Computed values

ordered Hf0.5Zr0.5GeO4 (C222); SevenNet-0 (machine-learned potential); formation enthalpy -2.46 eV atom⁻¹
Sn2Si4C5Ge (P3m1), +3% (0001) biaxial strain; optB88-vdW; electronic density of states near the Fermi level (within about 0.4 eV) 0.080 states/eV per atom
LiCuCl2 (R-3m), pressurized to 12 GPa; PW91; average electron effective mass 0.41 m_0
TiBi2FeO6 (C2/m); PET-OMat-S (machine-learned potential); compression modulus 34 GPa
HfZr2GeSe8 (Pmm2); PBE; formation enthalpy -0.92 eV atom⁻¹
NaSbF6 (Fm-3m); PBEsol; length of lattice vector a 8.416 Å; ρ 2.883 g/cc; nearest-neighbor distance averaged over all atoms 1.956 Å [experimental value: a = 8.201 Å (cubic, single crystal)]
Hf2ZrTi2N5 (Cm); rev-vdW-DF2; electronic density of states near the Fermi level (within about 0.2 eV) 0.401 states/eV per atom
GeSiS4 (I-4), -1.5% uniaxial strain along [001]; PBE; mean transverse strain ε_trans 0.749 %
SnGe2 (Pnnm); LDA (VWN); electronic density of states near the Fermi level (within about 0.2 eV) 0.513 states/eV per atom
Hf2ZrSe6 (P-3m1); PBE (remark: doubtful: it includes the strain energy of another functional's geometry); formation enthalpy -1.33 eV atom⁻¹
WCoCu (P3112); LDA; electronic density of states near the Fermi level (within about 0.2 eV) 0.929 states/eV per atom
AgLiCu2Te2 (P-3m1); LAK (remark: doubtful: the gap is so narrow that the bands may be crossed or inverted); calculated min. direct gap 1.161 eV